- a-Co-Fe-B-Ta (29 at.% Fe, 21 at.% B and 5 at.% Ta, balance Co): r2SCAN meta-GGA (remark: a learned potential made the glass; this method failed its lab check) vibrational contribution to the thermal conductivity at 300 K 0.79 W m-1 K-1
- a-Fe-Co-B (16 at.% Co and 11 at.% B, balance Fe): r2SCAN meta-GGA (remark: a learned potential made the glass; this method failed its lab check) vibrational contribution to the thermal conductivity at 300 K 0.97 W m-1 K-1
- a-Fe-Ni-B (34 at.% Ni and 15 at.% B, balance Fe): r2SCAN meta-GGA (remark: a learned potential made the glass; this method failed its lab check) vibrational contribution to the thermal conductivity at 300 K 0.94 W m-1 K-1
- a-Co-B-Hf (18 at.% B and 16 at.% Hf, balance Co): r2SCAN meta-GGA (remark: a learned potential made the glass; this method failed its lab check) vibrational contribution to the thermal conductivity at 300 K 0.62 W m-1 K-1
- amorphous Fe83P12Mo5: r2SCAN meta-GGA (remark: a learned potential made the glass; this method failed its lab check) vibrational contribution to the thermal conductivity at 300 K 0.93 W m-1 K-1
- a-Co-B (13 at.% B, balance Co): r2SCAN meta-GGA (remark: a learned potential made the glass; this method failed its lab check) vibrational contribution to the thermal conductivity at 300 K 0.98 W m-1 K-1
- amorphous Co45B22Fe18Sc15: r2SCAN meta-GGA (remark: a learned potential made the glass; this method failed its lab check) vibrational contribution to the thermal conductivity at 300 K 0.80 W m-1 K-1
- a-Fe-B-Co-Ta (14 at.% B, 13 at.% Co and 10 at.% Ta, balance Fe): r2SCAN meta-GGA (remark: a learned potential made the glass; this method failed its lab check) vibrational contribution to the thermal conductivity at 300 K 0.76 W m-1 K-1